At the r²SCAN-L level, a (010) film of Ag2PdF4 (about 9 Å thick (on the ordered crystal's own axes), with H for the outermost F) shows a calculated smallest direct gap of 1.458 eV.

At the r2SCAN meta-GGA level, Ni3AuSn6(11-20) in R-3m, No. 166 (8.5 Å thin film) shows a density of states within about 0.2 eV of the Fermi level of 0.426 states/eV per atom.

According to HSE12s, ordered Rb0.4Na0.6Br in C2/m, No. 12 has a calculated band gap of 5.2 eV.

According to SOGGA, the neutral point defect Bi_I in a sheet of Bi2O2BrI (24-atom supercell, referenced to the pure elements) (remark: doubtful: it includes the strain energy of another functional's geometry) has a formation energy of 3.3 eV.

At the HSE06 hybrid DFT level, Zr3NbN3(001) in Cmcm, No. 63 (9.2 Å thin film) (remark: doubtful: it includes the strain energy of another functional's geometry) shows a surface energy of 1.7 J/m2.

According to r²SCAN+D3(BJ), a 2D sheet of NbPtS2Se2 in Pm, No. 6 (3-layer) has a mean distance to the nearest neighbour of 2.456 Å, a height between the outermost atoms of 15.27 Å and a mean spacing of the layers of 5.955 Å.

According to SevenNet-l3i5 (machine-learned potential), LaNbPO in P4/nmm has a bulk modulus of 74 GPa.

At the r2SCAN meta-GGA level, the point defect C_P (next to 2 Al and 2 In) in In5Al3P2As6 in Cm, No. 8 (1 of 4 replaced) shows a lattice constant a of 27.29 Å, a lattice constant b of 4.064 Å, a lattice constant c of 7.170 Å, a mean distance from the doped site to its 4 nearest neighbours of 2.150 Å and a change in volume per atom of -3.066 %.

At the r2SCAN meta-GGA level, Fe4PdNi5 in Pmmm, No. 47 shows a density of states within about 0.4 eV of the Fermi level of 0.665 states/eV per atom, a spin polarisation near the Fermi level of -55.87 %, a shear modulus (Hill average) of 79.83 GPa, a Young's modulus (Hill average) of 210.5 GPa, a largest spin moment on one atom of 3.105 μB and a Poisson's ratio (Hill average) of 0.319.

According to MACE-MPA-0 (machine-learned potential), the neutral point defect V_As (next to 2 Al and 2 In) in ordered In0.75Al0.25As in Amm2, No. 38 (32-atom supercell, referenced to the pure elements) has a formation energy of 2.6 eV.

According to AM05, Pt4AuCu(110) in P4/mmm, No. 123 (7.8 Å thin film) (remark: doubtful: it includes the strain energy of another functional's geometry) has a surface energy of 2.1 J/m2.

According to DFT-LDA, ordered YTe0.5Se0.5 in R3m, No. 160 (remark: doubtful) has a density of states within about 0.4 eV of the Fermi level of 0.359 states/eV per atom.